[PBEsol on HSE06 geometries] monoclinic ZrO2 (P21/c), Li on Zr's site, charge -2, spin 1/2, about C1 symmetry, nucleus: Zr with 7 O at 2.05 to 2.27 Å, 4.77 Å from the atom with the most spin (remark: this charge is never the stable one): ⁹¹Zr nuclear quadrupole coupling constant (NQCC) = -25.3 MHz, net unpaired spin inside the atomic Voronoi polyhedron = 0.001 electrons